Calculated properties

Calculations on tetragonal ordered Mg₀.₂Hg₀.₄Cd₀.₄Se in I4̄m2, no. 119 with r2SCAN+rVV10 yield a K0 of 53 GPa. With r2SCAN+rVV10, we obtain for monoclinic As₂O₂Cl₆ in P2₁/c, no. 14 a K0 of 11 GPa. Calculations on triclinic NaClO₄·2H₂O in P1̄, no. 2 with r2SCAN+rVV10 yield a K0 of 19 GPa. Calculations on YNiAl11 in C2/m with r²SCAN yield a K0 of 94 GPa. With r²SCAN, we obtain for cubic RbAlO₂ in Fd3̄m, no. 227 a K0 of 101 GPa. With r²SCAN, we obtain for tetragonal Pt₉In₂Sb in P4/mmm, no. 123 a K0 of 218 GPa. Calculations on NbCoSn half-Heusler with r²SCAN yield a K0 of 169 GPa. Calculations on triclinic C₁₆H₁₂Ag₂N₈ in P1̄, no. 2 with r2SCAN+rVV10 yield a K0 of 16 GPa. Calculations on tetragonal SrAu₄Cd₂ in I4/mmm, no. 139 with r²SCAN yield a K0 of 87 GPa. Calculations on orthorhombic DyNiSn in Pnma, no. 62 with r²SCAN yield a K0 of 99 GPa. With r²SCAN, we obtain for orthorhombic Mg₂ZnGa in Amm2, no. 38 a K0 of 55 GPa. With r2SCAN+rVV10, we obtain for Sr2BiInS5 in Cmc21 a K0 of 50 GPa.